{"formula": "MnPt3Se8", "sg": "R-3m", "xc": "r2SCAN+rVV10", "electron effective mass [mₑ]": 0.54}
{"formula": "Ir4ZnB3", "sg": "Pmmm", "xc": "r²SCAN", "g(E_F) [per eV per atom]": 0.27}
{"formula": "Sr2Cu4GeSb3", "sg": "P-4m2", "xc": "r²SCAN", "volume-normalized absorption cross section of a small nanosphere in water (400–700 nm) [μm²/μm³]": 15, "volume-normalized absorption cross section of a small nanosphere in water (700–1350 nm) [μm²/μm³]": 9.1}
{"formula": "Pt5RuHf2", "sg": "Pbam, #55", "xc": "r²SCAN", "d_NN(Hf–Pt) [Å]": 2.77, "d_NN(Hf–Ru) [Å]": 2.77, "shortest Pt–Pt distance [Å]": 2.80}